Computed values

We ran r2SCAN meta-GGA on HfSi2 on SiGe(110) and found that its interface energy E_int is 1.32 J m-2.
We ran r2SCAN+rVV10 on SrCl₂ (110) [Fm3̄m] on top of ScAlN₂ (110) [Pmc2₁] [wurtzite (10-10)] and found that its interface separation energy is 1.50 J m-2, its shortest nearest-neighbor distance across the interface is 2.43 angstrom and its interfacial dipole is 0.0315 eV.
When the interface of InₓGa₁₋ₓN (x = 0.125) with In₀.₁₈₇₅Al₀.₄₃₇₅Ga₀.₃₇₅N grown on GaN(0001) is calculated with HSE06 + spin-orbit coupling (remark: this method failed a lab check: barrier for holes), the band offset VBM(In₀.₁₂₅Ga₀.₈₇₅N) − VBM(In₀.₁₈₇₅Al₀.₄₃₇₅Ga₀.₃₇₅N) is 0.206 eV.
When MgB₇ (010) [Imma] covered by BaO (100) [Fm3̄m] is calculated with r2SCAN+rVV10 with HSE06 band edges, the band offset VBM(BaO) − VBM(MgB₇) is -1.58 eV and the band offset CBM(BaO) − CBM(MgB₇) is -0.502 eV.
When K₃P (0001) [P6₃/mmc] covered by NaBr (100) [Fm3̄m] is calculated with r2SCAN+rVV10 with HSE06 band edges, the band offset VBM(NaBr) − VBM(K₃P) is -4.34 eV and the band offset CBM(NaBr) − CBM(K₃P) is 0.120 eV.
When MgSb₂O₆ (100) [P4₂/mnm] covered by IrO₂ (100) [P4₂/mnm] is calculated with r2SCAN+rVV10 with HSE06 band edges (remark: this method failed a lab check: a barrier's change between two metals on one substrate), the electron Schottky barrier is 0.446 eV and the hole Schottky barrier is 2.83 eV.
We ran r2SCAN+rVV10 on P63/mmc Hf(10-11) on R-3m CuAlO2(11-20) (remark: this method failed a lab check: work of separation) and found that its interface separation energy is 2.88 J m-2.
When Mg₂Y₂O₅ in contact with 4H-SiC is calculated with dielectric-dependent PBE0 (remark: a learned potential made the glass), the theoretical insulator bandgap Eg is 5.67 eV.
We ran r2SCAN+rVV10 on Ir (111) on top of Ga₂O₃ (010) (β-gallia structure) and found that its separation between the metal and substrate slabs is 2.04 angstrom.
When the interface of InAs with In₀.₈₁₂₅Al₀.₁₈₇₅As₀.₉₃₇₅P₀.₀₆₂₅ grown on InP(001) is calculated with HSE06 + spin-orbit coupling, the band offset CBM(In₀.₈₁₂₅Al₀.₁₈₇₅As₀.₉₃₇₅P₀.₀₆₂₅) − CBM(InAs) is 0.294 eV, the band offset VBM(InAs) − VBM(In₀.₈₁₂₅Al₀.₁₈₇₅As₀.₉₃₇₅P₀.₀₆₂₅) is 0.188 eV, the theoretical energy gap of InAs is 0.319 eV and the theoretical energy gap of In₀.₈₁₂₅Al₀.₁₈₇₅As₀.₉₃₇₅P₀.₀₆₂₅ is 0.801 eV.
We ran r2SCAN+rVV10 with HSE06 band edges on MoTe₂ (0001) [P6₃/mmc] covered by PbSe (100) [Fm3̄m], coincidence cell 2 and found that its band offset VBM(PbSe) − VBM(MoTe₂) is 0.487 eV and its band offset CBM(PbSe) − CBM(MoTe₂) is -0.411 eV.
We ran r2SCAN+rVV10 on PbBrF (001) [P4/nmm] on top of SiC (100) [F4̄3m], coincidence cell 2 and found that its shortest nearest-neighbor distance across the interface is 2.31 angstrom.
We ran r2SCAN+rVV10 on TiN (100) [Fm3̄m] on top of Ba₂SnO₄ (001) [I4/mmm] and found that its shortest nearest-neighbor distance across the interface is 1.86 angstrom and its interfacial dipole is 2.31 eV.
We ran vdW-DF-cx on MgNb₂N₂ in R3̄m, #166 (no spin) and found that its K0 is 213 GPa.
We ran r2SCAN+rVV10 with HSE06 band edges on CsPbBr₃ (100) [Pm3̄m] covered by NaBr (100) [Fm3̄m] and found that its band offset VBM(NaBr) − VBM(CsPbBr₃) is -2.09 eV and its band offset CBM(NaBr) − CBM(CsPbBr₃) is 2.23 eV.
We ran r2SCAN+rVV10 on Ru₅Si₃ (010) [Pbam] on top of SrO (100) [Fm3̄m] and found that its shortest nearest-neighbor distance across the interface is 1.69 angstrom and its interfacial dipole is 2.52 eV.
When TeO₃ in P3̄1c, #163 is calculated with r2SCAN+rVV10, the E_form is -0.97 eV/atom. Experimentally, TeO3 (R-3c) has a formation enthalpy of -348 kJ/mol, or -0.902 eV/atom (298 K).
When NbAu₂ (112̄0) [P6/mmm] on top of C (100) [Fd3̄m] is calculated with r2SCAN+rVV10, the shortest nearest-neighbor distance across the interface is 2.05 angstrom and the interfacial dipole is 0.161 eV.
We ran r2SCAN+rVV10 with HSE06 band edges on I4/mmm MoSi2(110) on Pm-3m ScF3(110), fit 2 (remark: this method failed a lab check: a barrier's change between two metals on one substrate) and found that its electron Schottky barrier is 2.03 eV and its hole Schottky barrier is 6.76 eV.
We ran r2SCAN+rVV10 on R-3m Bi2Se3(0001) on P-3m1 BaMg2Sb2(0001) and found that its interface separation energy is 0.421 J m-2, its shortest nearest-neighbor distance across the interface is 2.84 angstrom and its interfacial dipole is 0.426 eV.
We ran r2SCAN+rVV10 on TiCoSb (110) [F4̄3m] on top of Ca₃PN (110) [Pm3̄m] and found that its interface separation energy is 1.21 J m-2, its shortest nearest-neighbor distance across the interface is 1.83 angstrom and its interfacial dipole is 2.20 eV.
We ran r2SCAN+rVV10 on IrO₂ (110) [P4₂/mnm] on top of NaCl (100) [Fm3̄m] and found that its shortest nearest-neighbor distance across the interface is 2.25 angstrom and its interfacial dipole is 2.35 eV.
When KZnF₃ (100) [Pm3̄m] covered by SnF₄ (001) [I4/mmm] is calculated with r2SCAN+rVV10 with HSE06 band edges, the band offset VBM(SnF₄) − VBM(KZnF₃) is -4.32 eV and the band offset CBM(SnF₄) − CBM(KZnF₃) is -5.16 eV.
When LaInO₃ (100) [Pnma] covered by SrF₂ (110) [Fm3̄m] is calculated with r2SCAN+rVV10 with HSE06 band edges, the band offset VBM(SrF₂) − VBM(LaInO₃) is -2.41 eV and the band offset CBM(SrF₂) − CBM(LaInO₃) is 2.31 eV.